Calculated properties

Calculations on WMnFeGa (space group F-43m) with DFT-r2SCAN yield an elastic constant C11 of 242 GPa, an elastic constant C12 of 134 GPa and an elastic constant C44 of 137 GPa. With DFT-r2SCAN, we obtain for NiPd₄Rh (space group C2/m, no. 12) an elastic constant C46 of 15.4 GPa. Calculations on K₂Se₄SnZr (space group P2/m, no. 10) with r2SCAN+rVV10 yield an elastic constant C11 of 89.3 GPa, an elastic constant C12 of 21.0 GPa, an elastic constant C13 of 23.4 GPa, an elastic constant C22 of 80.3 GPa, an elastic constant C23 of 23.6 GPa and an elastic constant C33 of 62.5 GPa. With DFT-r2SCAN, we obtain for GeNi₅Ti (space group P4/mmm, no. 123) an elastic constant C11 of 266 GPa, an elastic constant C12 of 148 GPa, an elastic constant C13 of 154 GPa, an elastic constant C33 of 256 GPa, an elastic constant C44 of 104 GPa and an elastic constant C66 of 99.7 GPa.